{"formula": "In7P6As", "sg": "Cm", "xc": "DFT (PBEsol)", "directionally averaged hole effective mass (harmonic mean) [m_0]": 0.086, "isotropic shear modulus μ (Hill approximation) [GPa]": 31.43, "E_VRH [GPa]": 81.23, "Poisson's ratio (Voigt–Reuss–Hill average)": 0.292, "empirically predicted hardness HV [GPa]": 4.746}
{"formula": "CsAsF6", "sg": "R-3", "case": "in the RbAsF6 lattice", "xc": "r²SCAN+rVV10+SOC", "remark": "doubtful", "directionally averaged hole effective mass (harmonic mean) [m_0]": 8.742}